At the hybrid DFT (HSE06) level, the (110) surface of MgScHfFe (P4mm) (4.3 Å film) (remark: doubtful: it includes the strain energy of another functional's geometry) shows a surface energy of 1.46 J/m².

At the DFT (r2SCAN) level, a ScRhSi$_3$(100) slab (Cmmm, #65) (3.9 Å film) shows a surface energy of 1.52 J/m².

According to DFT (PBEsol), a strontium arsenide(0001) slab (P$\bar{3}$m1, #164) (20.2 Å film) has a surface energy of 0.43 J/m².

At the r²SCAN+SOC level, a TaMoSi(010) slab (Ima2, #46) (12.0 Å film) (remark: doubtful: it includes the strain energy of another functional's geometry) shows a surface energy of 3.12 J/m².

According to hybrid DFT (HSE06), the (11-20) surface of InGa3BP5 (R3m) (5.7 Å film) (remark: doubtful: the cells may differ in a second way, such as a distortion that only some of them made, so their differences needn't come from the stated change) has a surface energy of 0.60 J/m².

At the hybrid DFT (HSE06) level, a Hf$_3$C$_2$N(10$\bar{1}$0) slab (P$\bar{3}$m1, #164) (8.4 Å film) (remark: doubtful: it includes the strain energy of another functional's geometry) shows a surface energy of 4.24 J/m².

According to HISS, a Ti$_2$Ru$_5$Al$_3$(110) slab (P2/m, #10) (5.5 Å film) (remark: doubtful: it includes the strain energy of another functional's geometry) has a surface energy of 3.18 J/m².

At the DFT (PBEsol) level, a Co$_2$PdNi$_4$(11$\bar{2}$0) slab (R$\bar{3}$m, #166) (6.3 Å film) shows a surface energy of 2.40 J/m².

According to rev-vdW-DF2, a CaRuRhC$_2$(100) slab (I$\bar{4}$m2, #119) (3.7 Å film) (remark: doubtful: it includes the strain energy of another functional's geometry) has a surface energy of 1.51 J/m².

At the optPBE-vdW level, a MgPb$_4$Se$_5$(110) slab (C2/m, #12) (12.0 Å film) (remark: doubtful: it includes the strain energy of another functional's geometry) shows a surface energy of 0.49 J/m².

At the r²SCAN+D3(BJ) level, a L12 TaRh$_3$(111) slab (4.4 Å film) shows a surface energy of 2.94 J/m².

At the HSE12 level, an Ag$_4$Cu(100) slab (P4/nmm, #129) (5.7 Å film) (remark: doubtful: it includes the strain energy of another functional's geometry) shows a surface energy of 0.95 J/m².